FeVSb (space group P6_3/mmc, #194)
functional: r²SCAN+rVV10
density of states within about 0.2 eV of the Fermi level: 1.206 states/eV per atom
spin polarisation near the Fermi level: 11.02 %
largest spin moment on one atom: 2.148 μB